Calculated properties

the aqueous cleavage of the Si-Ge bond of SiH2-Ge on an edge of a ten-atom cage cut from silicon and capped with H, as on a (100) face, with Si elsewhere (a cluster model of SiGe) by F⁻, 3 further explicit waters, etchant at 1 mol/L, associative path by LC-ωPBE-D3(BJ)/SMD//B3LYP-D4 (remark: this method missed its lab check; the change with temperature is unreliable; ωB97M-V's barriers for Ge and SiGe are far above those from measured etch rates) => decadic logarithm of the Eyring–Polanyi rate per bond in s⁻¹ at 80 °C with etchant at 1 mol dm⁻³ -4.7
scission of the Si–Si bond in the Si native oxide model cluster SiH(OSiH3)2-SiH3 by aqueous OH⁻, 3 further explicit waters, etchant at 1 mol/L, associative path by ωB97M-V/C-PCM//B3LYP-D4 (remark: this method missed its lab check; the change with temperature is unreliable) => decadic logarithm of the Eyring–Polanyi rate per bond in s⁻¹ at 80 °C with etchant at 1 mol dm⁻³ 6.2
aqueous cleavage of the Si-N bond of Si(SiH3)3-NHSiH3 (a cluster model of silicon-rich nitride) by acid hydrolysis with H3O⁺, 3 further explicit waters, etchant at 1 mol/L, associative path by PBE0-D3(BJ)/SMD//B3LYP-D4 (remark: this method missed its lab check; the change with temperature is unreliable; rough, as its top isn't a saddle; ωB97M-V's Si-N barriers are far below those from measured etch rates) => decadic logarithm of the Eyring–Polanyi rate per bond in s⁻¹ at 80 °C with etchant at 1 mol dm⁻³ 4.7, decadic logarithm of the Eyring–Polanyi rate per bond in s⁻¹ at 160 °C with etchant at 1 mol dm⁻³ 4.8
Ge–O bond cleavage in Ge(OH)3-OSiH3 (a cluster model of SiGe oxide) by H3PO4 in aqueous solution, 6 further explicit waters, etchant at 1 mol/L, associative path by r²SCAN-D4/SMD//B3LYP-D4 (remark: this method missed its lab check; the change with temperature is unreliable) => decadic logarithm of the Eyring–Polanyi rate per bond in s⁻¹ at 80 °C with etchant at 1 mol dm⁻³ 4.5, decadic logarithm of the Eyring–Polanyi rate per bond in s⁻¹ at 160 °C with etchant at 1 mol dm⁻³ 3.9
Zr–N bond cleavage in ZrF3-NHZr(OH)3 (a cluster model of the oxidized zirconium nitride surface) by F⁻ in aqueous solution, 3 further explicit waters, etchant at 1 mol/L, a path on which the metal first binds the new group by PBE0-D3(BJ)/SMD//B3LYP-D4 (remark: this method missed its lab check; the metal has fewer neighbors than in many solids, so may react far more easily than its film; the metal may hold too few waters; ωB97M-V's barriers on metals are below measured ones; forms with a further bridge, which can be much lower, were left out) => decadic logarithm of the Eyring–Polanyi rate per bond in s⁻¹ at 25 °C with etchant at 1 mol dm⁻³ 0.4
aqueous oxidation of the Si-B bond of SiH2(OH)-BH3⁻ (a cluster model of boron-doped silicon) by H2O2 with F⁻, 3 further explicit waters, etchant at 1 mol/L, its parts already together, one-step oxidation by r²SCAN-D4/SMD//B3LYP-D4 (remark: this method missed its lab check; the change with temperature is unreliable; continuum solvation is poor at so high a charge) => log10 of the reaction rate per bond in 1/s from the Eyring equation at 80 °C with the preassociated etchant complex at 1 M -2.8
In-O bond breaking by H2O in the water-solvated In(OH)2(H2O)-OIn(OH)2(H2O) cluster model of In2O3, 3 further explicit waters, in pure water, hydrolysis by LC-ωPBE-D3(BJ)/SMD//B3LYP-D4 (remark: this method missed its lab check; the change with temperature is unreliable; the metal has fewer neighbors than in many solids, so may react far more easily than its film; the metal may hold too few waters; ωB97M-V's barriers on metals are below measured ones; forms with a further bridge, which can be much lower, were left out) => log10 of the pseudo-first-order Eyring rate constant per bond in s⁻¹ at 80 °C in pure water 8.4, log10 of the pseudo-first-order Eyring rate constant per bond in s⁻¹ at 160 °C in pure water 9.1
aqueous cleavage of the Ge-Ge bond of Ge(OGeH3)(GeH3)2-GeH3 (a cluster model of germanium under its native oxide) by OH⁻, 3 further explicit waters, etchant at 1 mol/L, direct path with no adduct by ωB97M-V/C-PCM//B3LYP-D4 (remark: this method missed its lab check; the change with temperature is unreliable; ωB97M-V's barriers for Ge and SiGe are far above those from measured etch rates) => decadic logarithm of the Eyring–Polanyi rate per bond in s⁻¹ at 80 °C with etchant at 1 mol dm⁻³ 0.0
the aqueous cleavage of the Ti-O bond of Ti(OH)3-OSi(OH)3 (a cluster model of a silicate of Ti) by H2O2 (keeping its O-O bond), 3 further explicit waters, etchant at 1 mol/L, a path on which the metal first binds the new group by ωB97M-V/C-PCM//B3LYP-D4 (remark: this method missed its lab check; the metal has fewer neighbors than in many solids, so may react far more easily than its film; the metal may hold too few waters; ωB97M-V's barriers on metals are below measured ones; forms with a further bridge, which can be much lower, were left out) => decadic logarithm of the Eyring–Polanyi rate per bond in s⁻¹ at 25 °C with etchant at 1 mol dm⁻³ 4.2
aqueous cleavage of the Si-H bond of Si(OSiH3)(SiH3)2-H (a cluster model of silicon's native oxide) by F⁻ with NH4⁺, 3 further explicit waters, etchant at 1 mol/L, its parts already together, associative path by r²SCAN-D4/SMD//B3LYP-D4 (remark: this method missed its lab check; the change with temperature is unreliable) => log10 of the reaction rate per bond in 1/s from the Eyring equation at 80 °C with the preassociated etchant complex at 1 M 2.6
aqueous-phase scission of the germanium–silicon bond in GeH3-SiH3 (a molecular model for SiGe) by the NH2O⁻ ion, 3 further explicit waters, etchant at 1 mol/L, direct path with no adduct by LC-ωPBE-D3(BJ)/SMD//B3LYP-D4 (remark: this method missed its lab check; the change with temperature is unreliable; ωB97M-V's barriers for Ge and SiGe are far above those from measured etch rates) => decadic logarithm of the Eyring–Polanyi rate per bond in s⁻¹ at 80 °C with etchant at 1 mol dm⁻³ -7.5
Ge-H bond cleavage in GeH(SiH3)2-H, a SiGe cluster model, by aqueous HF with H3O⁺, 3 further explicit waters, etchant at 1 mol/L, its parts already together, direct path with no adduct by r²SCAN-D4/SMD//B3LYP-D4 (remark: this method missed its lab check; the change with temperature is unreliable; ωB97M-V's barriers for Ge and SiGe are far above those from measured etch rates) => log10 of the reaction rate per bond in 1/s from the Eyring equation at 80 °C with the preassociated etchant complex at 1 M -7.1
HBr attack on a MoO2(OH)-OMoO2OH cluster representing MoO3 with Mo–O bond rupture in aqueous medium, 3 further explicit waters, etchant at 1 mol/L, its parts already together, a path on which the metal first binds the new group by LC-ωPBE-D3(BJ)/SMD//B3LYP-D4 (remark: this method missed its lab check; the change with temperature is unreliable; the vibrations don't confirm a saddle; the metal has fewer neighbors than in many solids, so may react far more easily than its film; the metal may hold too few waters; ωB97M-V's barriers on metals are below measured ones; forms with a further bridge, which can be much lower, were left out) => log10 of the reaction rate per bond in 1/s from the Eyring equation at 80 °C with the preassociated etchant complex at 1 M 5.5
aqueous HO2⁻ oxidizing the Si-Si bond of the silicon model cluster SiH3-SiH3, no further explicit waters, etchant at 1 mol/L, multistep oxidation by PBE0-D3(BJ)/SMD//B3LYP-D4 (remark: this method missed its lab check; the change with temperature is unreliable; with so few waters the barrier may be far off) => decadic logarithm of the Eyring–Polanyi rate per bond in s⁻¹ at 80 °C with etchant at 1 mol dm⁻³ 7.3
H3PO4 attack on a Hf(OH)3-OHf(OH)3 cluster representing HfO2 with Hf–O bond rupture in aqueous medium, no further explicit waters, etchant at 1 mol/L, a path on which the metal first binds the new group by LC-ωPBE-D3(BJ)/SMD//B3LYP-D4 (remark: this method missed its lab check; the change with temperature is unreliable; the metal has fewer neighbors than in many solids, so may react far more easily than its film; the metal may hold too few waters; ωB97M-V's barriers on metals are below measured ones; forms with a further bridge, which can be much lower, were left out) => decadic logarithm of the Eyring–Polanyi rate per bond in s⁻¹ at 80 °C with etchant at 1 mol dm⁻³ 3.4, decadic logarithm of the Eyring–Polanyi rate per bond in s⁻¹ at 160 °C with etchant at 1 mol dm⁻³ 5.0
aqueous-phase scission of the hafnium–oxygen bond in Hf(OH)3-OHf(OH)3 (a molecular model for HfO2) by the HF2⁻ ion, no further explicit waters, etchant at 1 mol/L, a path on which the metal first binds the new group by LC-ωPBE-D3(BJ)/SMD//B3LYP-D4 (remark: this method missed its lab check; a lower path may exist; the metal has fewer neighbors than in many solids, so may react far more easily than its film; the metal may hold too few waters; with so few waters the barrier may be far off; ωB97M-V's barriers on metals are below measured ones; forms with a further bridge, which can be much lower, were left out) => decadic logarithm of the Eyring–Polanyi rate per bond in s⁻¹ at 25 °C with etchant at 1 mol dm⁻³ 2.3